Simulation summary

According to DFT-r2SCAN, ordered Li₂Se₀.₈S₀.₂ [R3̄m, #166] has an electric field gradient (EFG) Vzz at sulfur nuclei of -1.40 ×10²¹ V/m², a S quadrupolar asymmetry parameter ηQ of 0.00, a size of the S NMR quadrupolar coupling CQ of 2.34 MHz and a highest S NQR frequency of 1.17 MHz. According to DFT-r2SCAN, BaSrPt₄Sn₂ [P6̄m2, #187] has a lightness in the CIE L*a*b* color space of 77, a CIE a* of 2, a colour coordinate b* of 16 and a CIELAB chroma C* of 16. At the DFT-r2SCAN level, Sc₅CoAu₄ [P4/mmm, #123] shows a ρλ product along the least favorable axis of 34.2 ×10⁻¹⁶ Ω m². At the DFT-r2SCAN level, FeCrO₄F [C2/c, #15] shows a T_ord (mean field) of 367 K, a Curie–Weiss temperature of -380 K, a magnon band width of 42 meV and a highest magnon speed of 23 km/s.